Computed values

Formula; Space group; Case; Functional; Remark; Result
β-Ga2O3; C2/m; O-site S next to a vacancy on the O sublattice, at O sites with 3 Ga neighbors (average 1.91 Å) and 3 Ga neighbors (average 1.91 Å), spin moment 0 μB in the +2 charge state and 1 μB in the +1 charge state, with the +2 charge state in a metastable structure; DD-r²SCAN; "one charge is never the lowest (negative U); one vibration describes it poorly; the host also self-traps holes; such barriers missed their lab check, and real ones can be far lower"; height of the crossing point above the initial-state minimum in the configuration coordinate diagram, hole capture at q = +1 1.67 eV
ZnGaInO4; P2/m; Ga-site Sn next to a vacancy on the Ga sublattice, ordered cation arrangement, net magnetization 1 μB (q = -1), 0 μB (q = -2); HSE06; "one charge is never the lowest (negative U); the carrier changes its orbital on the way; such barriers missed their lab check, and real ones can be far lower"; "classical electron-capture energy barrier from the crossing of the configuration-coordinate curves, initial charge -1 0.05 eV; Marcus barrier for electron capture in charge state -1 0.15 eV; Marcus barrier for hole capture in charge state -2 0.03 eV"
BN; F-43m; B on N's site, net spin 0 μB at charge +2 and 1 μB at charge +1; DD-r²SCAN; "a lower electronic state was found; the spin is unsure; such barriers missed their lab check, and real ones can be far lower"; "height of the crossing point above the initial-state minimum in the configuration coordinate diagram, hole capture at q = +1 0.01 eV; Marcus barrier for hole capture in charge state +1 0.02 eV"
cubic Y2O3; -; O-site Cl, total spin moment of 0 μB in the +1 charge state and 1 μB in the 0 charge state; r2SCAN; "the host also self-traps holes; such barriers missed their lab check, and real ones can be far lower"; height of the crossing point above the initial-state minimum in the configuration coordinate diagram, hole capture at q = 0 1.90 eV
α-Al2O3; R-3c; Al-site Hf next to a H interstitial defect, total magnetic moment 0 μB for q = +2 and 1 μB for q = +1, metastable configuration at q = +1; DD-r²SCAN; "one charge is never the lowest (negative U); the pair isn't bound at some charges; from an extrapolated curve; such barriers missed their lab check, and real ones can be far lower"; classical electron-capture energy barrier from the crossing of the configuration-coordinate curves, initial charge +2 0.34 eV
rutile TiO2; P4_2/mnm; Ti-site Hg, total magnetic moment 0 μB for q = 0 and 1 μB for q = -1, metastable configuration at q = 0; r2SCAN; "one charge is never the lowest (negative U); depends on the cell's size; the host also self-traps holes; such barriers missed their lab check, and real ones can be far lower"; "height of the crossing point above the initial-state minimum in the configuration coordinate diagram, hole capture at q = -1 0.08 eV; Marcus barrier for hole capture in charge state -1 0.08 eV"
beta-Si3N4; -; vacancy on the N sublattice next to a H interstitial defect, 3-fold Si-coordinated N site, mean distance 1.73 Å, total magnetic moment 1 μB for q = +1 and 0 μB for q = 0, metastable configuration for q = 0; r2SCAN; "one charge is never the lowest (negative U); a lower electronic state was found; from an extrapolated curve; such barriers missed their lab check, and real ones can be far lower"; classical electron-capture energy barrier from the crossing of the configuration-coordinate curves, initial charge +1 1.17 eV
4H-SiC; -; C-site S next to a N interstitial defect, at the h site of C, total magnetic moment 0 μ_B for q = +1 and 1 μ_B for q = 0, metastable configuration for q = 0; DD-r²SCAN; "one charge is never the lowest (negative U); from an extrapolated curve; such barriers missed their lab check, and real ones can be far lower"; "classical electron-capture energy barrier from the crossing of the configuration-coordinate curves, initial charge +1 0.00 eV; Marcus barrier for electron capture in charge state +1 0.01 eV"